Computed values

Y3CuZn2 (P4/mmm) by DFT-PBEsol => formation energy -0.3 eV/atom
orthorhombic Ti6Sc2As3P (No. 38) by PET-OMAD-S (machine-learned potential) => formation energy -1.0 eV/atom
rhombohedral Ta15Ba2O32 (No. 148) by DFT (LDA) (remark: doubtful: it includes the strain energy of another functional's geometry) => formation energy -3.1 eV/atom
tetragonal Cu4As (No. 87) by rev-vdW-DF2 (remark: doubtful: it includes the strain energy of another functional's geometry) => formation energy 0.1 eV/atom
triclinic Ga3Al5In4P6As6 (No. 1) by MS2 (remark: doubtful: it includes the strain energy of another functional's geometry) => formation energy -0.4 eV/atom
orthorhombic InMgCa (No. 62) by MACE-MPA-0 (machine-learned potential) => formation energy -0.3 eV/atom
cubic Zr6Hf2ON (No. 225) by DFT (LDA) (remark: doubtful: it includes the strain energy of another functional's geometry) => formation energy -1.1 eV/atom
monoclinic Pt2TaSe2S3Te (No. 8) by DFT (LDA) (remark: doubtful: it includes the strain energy of another functional's geometry) => formation energy -0.6 eV/atom
monoclinic Sn5CdTeS5 (No. 8) by SevenNet-l3i5 (machine-learned potential) => formation energy -0.4 eV/atom
tetragonal PdLaSb2 (No. 129) by optB88-vdW (remark: doubtful: it includes the strain energy of another functional's geometry) => formation energy -0.8 eV/atom
orthorhombic GaAl2Zn3Ir6 (No. 65) by SevenNet-0 (machine-learned potential) => formation energy -0.5 eV/atom
tetragonal Mo2Ti2N3 (No. 139) by DFT-PBEsol => formation energy -1.2 eV/atom
tetragonal Al2MnCr (No. 99) by PET-OMat-S (machine-learned potential) => formation energy -0.2 eV/atom
Hf4Bi3Sb5 (Fmm2) by PET-MAD-S 1.6 (machine-learned potential) => formation energy -0.3 eV/atom
monoclinic Ge4Se3Te (No. 11), two-dimensional crystal, number of layers: 1 by DFT (LDA) (remark: doubtful: it relaxed to a cell whose proportions differ from the given one's by over 8%) => formation energy -0.1 eV/atom
orthorhombic Pd6Sc3Lu2Y (No. 71) by vdW-DF-cx (remark: doubtful: it includes the strain energy of another functional's geometry) => formation energy -0.9 eV/atom